Simulation summary

[r2SCAN] In₃La₃Pt₂ (P6̄2m): density of states within about 0.4 eV of the Fermi level = 0.588 states/eV per atom